We ran r2SCAN+U on RaSrMnAmO6 (space group F-43m) and found that its average Bader charge of Ra is 1.60 e, its average Bader charge of Sr is 1.64 e, its average Bader charge of Mn is 2.00 e, its average Bader charge of Am is 2.28 e and its average Bader charge of O is -1.25 e.